Computed values

[B3LYP-D4/C-PCM] HF-induced Si–Si bond scission in the silicon model cluster SiH2F–SiH3 in the aqueous phase, 3 further explicit waters, etchant at 1 mol/L, associative path (remark: this method missed its lab check): ΔG at 25 °C from the lower to the upper of the two points defining the ωB97M-V barrier = 105.2 kJ mol⁻¹
[r2SCAN + transition-state theory with r2SCAN vibrations] Al adatom on Al-terminated θ-CuAl2(211), ideal cut, lowest-energy termination (remark: this method missed its lab check on pure metals' adatoms; this ideal face wouldn't be stable in equilibrium): log10 D_defect (cm²/s) at 300 °C, ∥ [-111] = -7.7
[r2SCAN-D4/SMD//B3LYP-D4 with 12 explicit outer waters] [Co(NH3)5(H2O)]²⁺(aq) + NH3(aq) ⇌ [Co(NH3)6]²⁺(aq) + H2O (remark: the same calculation in ωB97M-V/SMD missed its lab check; the method's mean absolute error on like measurements is 1.9 log units; a structure keeps a stray imaginary mode): log K for binding at 25 °C = -0.1
[r2SCAN on r2SCAN+rVV10 geometries] bare, unpassivated (0001) surface of the α polymorph of Al2O3, Ta atom (in C8H24N4Ta; bonded to 4 N, and to O of the surface) of reacted Ta(NMe2)5 (split into C8H24N4Ta (on Al and O) and C2H6N (on Al)), coverage 0.73 per nm² (remark: other products may be lower): ground-state QTAIM charge of Ta = 2.57 e
[ωB97M-V/C-PCM//B3LYP-D4] Si–O bond rupture in the Si(NH2)2(OH)-OSiH3 cluster model of silicon oxynitride on reaction with H2O in aqueous medium, 3 further explicit waters, in pure water, associative path (remark: this method missed its lab check): ΔG(separated reactants → reactant complex) at 25 °C = 14.9 kJ mol⁻¹, free energy of TS1 with respect to the isolated reactants at 25 °C (Si–O formation with 2 H transfers) = 71.6 kJ mol⁻¹, ΔG of the first intermediate (adduct) vs. separated reactants at 25 °C = -4.4 kJ mol⁻¹, G(TS2) − G(separated reactants) for H transfer at 25 °C = 15.9 kJ mol⁻¹, ΔG(separated reactants → adduct Int2) at 25 °C = 11.6 kJ mol⁻¹, G(TS3) − ΣG(isolated reactants) for Si–O bond making with H transfer at 25 °C = 55.5 kJ mol⁻¹
[PBEsol on HSE06 geometries] wurtzite ZnO (P63mc), F on O's site next to a vacancy of Zn, charge +1, spin 1, about Cs symmetry, nucleus: F with 3 Zn at 2.05 to 2.06 Å, part of the defect, 3.61 Å from the atom with the most spin: net spin within the atom's Voronoi cell = 0.002 electrons
[RPBE//r2SCAN+rVV10] unpassivated Si(100) surface, p(2×2) reconstruction with buckled dimers, etch step COF2(g) → COF (on 2 Si) + F (on 1 Si) (COF2 breaking its C-F bond), 1.18 nm² cell (remark: not checked against measurements): adsorption energy of the reactant in the initial state, negative when bound = -0.77 eV, reaction energy referenced to the separated reactants = -2.33 eV
[ωB97M-V//ωB97X-D3(BJ)] gas-phase dissociative ionization e⁻ + GeMe3(NSi2H6) → GeMe3⁺ + NSi2H6 + 2 e⁻ (remark: not checked against measurements): Eth (thermochemical, 0 K) = 10.41 eV
[rev-vdW-DF2] Al(CH3)2_ads + MoO2Br2_ads → Al(CH3)2Br_ads + MoO2Br_ads over Mo(110) (remark: this method missed its lab check; only an estimate, as no saddle converged; a reactant or product has no intact minimum): activation energy relative to the separately adsorbed reactants = 0.32 eV
[rev-vdW-DF2] MeCp–SiH bond cleavage in adsorbed cyclo[C(CH3)(SiH)CHCHCHCH] on Si-terminated PtSi(011) (both fragments adsorbed, axes b < a < c) (remark: not checked against measurements): reaction energy for separately adsorbed reactants and products = 0.13 eV
[r2SCAN+rVV10] wurtzite AlN with Ca on 8.33% of the cation sites and Hf on 8.33% of the cation sites, stress-free, one quasi-random Al40Ca4Hf4N48 cell, uniform polarization reversal through the layered hexagonal structure (remark: this method missed its lab check; real films switch at far lower fields): intrinsic Ec from the steepest slope of the path (forward) = 24.0 MV/cm, backward-switching intrinsic Ec, from the steepest gradient of the energy–polarization path = 22.0 MV/cm
[PBEsol] Co at the Ru(0001)/Ta-terminated WC-type TaN(0001) coincidence interface, one solute atom per 1.01 nm², matched at 16:13 surface cells, rotated by 13.9°, TaN strained by 2.2% and 2.2% (remark: the same calculation in r2SCAN missed its lab check; an idealized interface, with no sites tried inside the TaN; the conductor would break within itself first): Rice-Wang strengthening energy per solute atom (positive = strengthening, negative = embrittling), solute remaining on the TaN surface = 0.49 eV